Simulation summary

Cl interstitial migration in Ru1 Ti1 (space group Pm3̄m) (at the highest saddle for diffusion in three dimensions, Cl next to 3 Ru and 2 Ti) was studied in DFT (r2SCAN), where its q_Bader(Cl) equals -0.84 e and its chlorine atomic volume V from Bader partitioning equals 13.3 Å³.